Computed values

Compound; Case; Theory; Remark; Result
Si dangling bond (backed by two O and one Si) with added S near the interface of SiO2 on Si(110); at a depth of 1.4 Å in amorphous SiO₂ from interface 1; TASK; "one site in one model; one charge is only metastable; a lower structure may be missing; the passivant also bonds to other atoms; the same calculation in HSE06 missed its lab check"; "thermodynamic transition level ε(+1/-1) relative to the Si valence band maximum -0.15 eV; thermodynamic transition level ε(0/-1) relative to the Si valence band maximum -0.38 eV"
interstitial H near the HfO₂/Si(001) interface; 0.7 Å into the amorphous HfO2 from interface 1, the upper (001) face of Si against HfO2, bonded to 1 O at charge +1, bonded to 1 Hf + 1 Si at charge -1; hybrid DFT (HSE06); "one site in one model; one charge is only metastable; its rebonding leaves an atom further out short of a bond; its depth differs with its charge; this method missed its lab check"; "thermodynamic transition level ε(+1/0) relative to the Si valence band maximum 2.65 eV; CTL (+1/0) depth below the Si CBM -1.52 eV; Fermi level above the amorphous HfO₂ VBM at which charge states +1 and 0 have equal formation energy 4.84 eV; trap level (+1/0) below EC of a-HfO₂ 0.71 eV"
H-decorated V_O near the interface of HfO₂/SiO₂/Si(001), model 2; interface 1 (upper Si(001) against SiO₂) + 2.6 Å into a-SiO₂; DFT (r2SCAN); "one site in one model; one charge is only metastable; the same calculation in HSE06 missed its lab check"; thermodynamic transition level ε(+1/0) relative to the Si valence band maximum -0.01 eV
V_Si + 4 H near the Si₄O₅N₂/Si(001) interface; in the silicon, 1.0 Å away from interface 1; HISS; "one site in one model; one charge is only metastable; the same calculation in HSE06 missed its lab check"; thermodynamic transition level ε(+2/0) relative to the Si valence band maximum -0.08 eV